bare Cu(111) vs. a-SiO<sub>2</sub> (4.1 OH/nm²), initial uptake of isopropoxodimethylaluminium with no inhibitor, under 10 Pa of precursor by transition-state theory on rev-vdW-DF2//r2SCAN+rVV10 (no better than guessing on published processes) (remark: this method missed its lab check on sticking probabilities; first steps on ideal surfaces, not a film's selectivity; one patch of a glass that a learned potential made; the limits are for a further step that takes 1 s or no time; the reference surface relaxed to a lower form; the slab has a lower form; this approach missed its lab check on selectivity; uptake on Cu(111) may be too high; uptake on SiO2 may be too high) → lower limit of log10 r<sub>uptake</sub>(Cu(111)) − log10 r<sub>uptake</sub>(SiO<sub>2</sub>) at 250 °C -1.3, lower limit of log10 r<sub>uptake</sub>(Cu(111)) − log10 r<sub>uptake</sub>(SiO<sub>2</sub>) at 350 °C -1.9, upper bound of log_10(r_Cu(111)/r_SiO<sub>2</sub>), r = uptake rate, at 250 °C -0.1, upper bound of log_10(r_Cu(111)/r_SiO<sub>2</sub>), r = uptake rate, at 350 °C -0.4